Computed values

Compound	Case	Method	Remark	Water coverage [H2O per nm²]
(111) facet of polar orthorhombic ZrO2 (space group Pca21)	polar axis c, with water at a chemical potential of -1.0 eV from a free molecule's energy at 0 K, lowest termination found, mean of both sides, with H⁺ taken off on the polarization's positive face and H⁺ added on its negative one	r²SCAN+rVV10	not checked against measurements	6.6